DFT results

crystal  system  theory  remark  result
reaction Ru(tmm)(CO)3* → Ru(tmm)(CO)2* + CO* on Ru(10-15) precovered with 2.4 tmm per nm²  1.69 nm² cell, tmm: trimethylenemethane  rev-vdW-DF2  this method missed its lab check on clean surfaces' barriers; a ligand is bound by another atom than usual  energy barrier for the surface reaction from the adsorbed initial state 0.05 eV
the reaction CH3CH(CH3)OH* → CH3CH(CH3)O* + H* on Mo(110) precovered with 1.7 PhEt per nm²  1.75 nm² cell, PhEt: ethylbenzene  RPBE//rev-vdW-DF2  the search may have missed a lower arrangement of the layer; the reactant is unbound in this method, so this means little  energy barrier for the surface reaction from the adsorbed initial state 0.38 eV
Co(CH3C(O)CHC(CH2)O)(acac)2* → Co(acac)2* + CH3C(O)CHC(CH2)O* at the cobalt (0001) surface  acac: acetylacetonate  optB88-vdW//rev-vdW-DF2  the same calculation in rev-vdW-DF2 missed its lab check; close to its periodic image, so may depend on the cell's size; only an estimate, as no saddle converged  energy barrier for the surface reaction from the adsorbed initial state 1.20 eV
SiH2(a) → SiH(a) + H(a) on the Si-terminated (112) face of the tetragonal polymorph of MoSi2  -  RPBE//rev-vdW-DF2  -  energy barrier for the surface reaction from the adsorbed initial state 0.64 eV
reaction Al(EtCp)(CH3)2* → Al(CH3)2* + (EtCp)* on Al/Ru-terminated RuAl(110)  -  r²SCAN+rVV10//rev-vdW-DF2  the same calculation in rev-vdW-DF2 missed its lab check; an adsorbate's ring lies on the surface, and has nearly left its metal; the slab's lower magnetic state isn't used; further bonds break past the saddle  energy barrier for the surface reaction from the adsorbed initial state 0.19 eV
N2H4(ad) → 2 NH2(ad) on Rh(111) (CO precoverage: 9.9 nm⁻²)  A = 1.01 nm²  optB88-vdW//rev-vdW-DF2  the same calculation in rev-vdW-DF2 missed its lab check on clean surfaces' barriers  energy barrier for the surface reaction from the adsorbed initial state 1.11 eV; Ea,rev (from separately adsorbed products) 1.42 eV; coverage-induced shift of the transition-state energy from its clean-surface value, both relative to the gas phase 0.38 eV
Al(C2H5)3I(ads) → Al(C2H5)3(ads) + I(ads) on Al/Cu-terminated θ-CuAl2(101)  -  r²SCAN+rVV10//rev-vdW-DF2  the same calculation in rev-vdW-DF2 missed its lab check; only an estimate, as no saddle converged  energy barrier for the surface reaction from the adsorbed initial state 0.22 eV
reaction Al(CH3CH(CH2)CH3)Cl* → Al(CH3CH(CH2)CH3)* + Cl* on Al/Cu-terminated η2-CuAl(001) (axes b < c < a)  -  rev-vdW-DF2  this method missed its lab check  energy barrier for the surface reaction from the adsorbed initial state 0.49 eV
dissociation of adsorbed ScCl3 into adsorbed ScCl2 and Cl on CH3-precovered Al/Sc-terminated Al3Sc(111) (8.6 CH3/nm²)  A = 1.16 nm²  RPBE//rev-vdW-DF2  the layer rearranges into a higher form than its reference, and a lower one may exist; only an estimate, as no saddle converged  energy barrier for the surface reaction from the adsorbed initial state 2.49 eV
reaction Co(tmeda)Cl2* → Co(CH3N(CH2)CH2CH2N(CH3)CH3)Cl2* + H* on Si-terminated CoSi2(111) precovered with 5.4 CH3 per nm²  1.49 nm² cell, tmeda: tetramethylethylenediamine  RPBE//rev-vdW-DF2  the surface itself rearranges  energy barrier for the surface reaction from the adsorbed initial state 1.61 eV; coverage-induced shift of the transition-state energy from its clean-surface value, both relative to the gas phase 0.82 eV
splitting of surface-bound Ta(CH3O)4(NH3) into surface-bound Ta(CH3O)3(NH3) and CH3O on the nitrogen-terminated (10-11) face of the epsilon phase of TaN  -  optB88-vdW//rev-vdW-DF2  the same calculation in rev-vdW-DF2 missed its lab check; the barrier may be too low, as DFT didn't follow the whole path  energy barrier for the surface reaction from the adsorbed initial state 0.36 eV
reaction AlH3(N(CH3)3)* → AlH3* + N(CH3)3* on Ir(111) precovered with 1.9 hfac per nm²  1.61 nm² cell, hfac: hexafluoroacetylacetonate  r²SCAN+rVV10//rev-vdW-DF2  the same calculation in rev-vdW-DF2 missed its lab check on clean surfaces' barriers; it may split as it lands; the barrier may be too high, as the path starts above the reactants' lowest state; only an estimate, as no saddle converged; further bonds break past the saddle  energy barrier for the surface reaction from the adsorbed initial state 2.53 eV
elementary step Ni(CH2CHCH2)2(ads) → Ni(CH2CHCH2)(CH2CCH2)(ads) + H(ads) on CH3-precovered (6.7 nm⁻²) δ-Ni2Si(100) with Ni termination, indexed in the b < a < c setting  A = 1.05 nm²  RPBE//rev-vdW-DF2  the layer rearranges into a higher form than its reference, and a lower one may exist; the reactant is unbound in this method, so this means little  energy barrier for the surface reaction from the adsorbed initial state 1.89 eV
the reaction W(cyclo[CCHCHCHCHCH])* → W* + cyclo[CCHCHCHCHCH]* on W(110)  -  RPBE//rev-vdW-DF2  an adsorbate's ring lies on the surface, and has nearly left its metal  energy barrier for the surface reaction from the adsorbed initial state 0.76 eV
the reaction SiN(C(CH3)(NCH(CH3)2))(CH(CH3)2)* → iPr-amd* + Si* on Ni/Si-terminated NiSi(010) (axes b < a < c)  iPr-amd: N,N'-diisopropylacetamidinate  rev-vdW-DF2  this method missed its lab check; the surface itself rearranges  energy barrier for the surface reaction from the adsorbed initial state 0.52 eV
the reaction CH3* → CH2* + H* on Al-terminated D023-ZrAl3(110)  -  rev-vdW-DF2  this method missed its lab check  energy barrier for the surface reaction from the adsorbed initial state 1.27 eV